First-principles data

HSE06 predicts that KLaSiSe2S2 (P21) has an average nearest-neighbor distance at the 7-coordinate La site of 3.021 angstrom.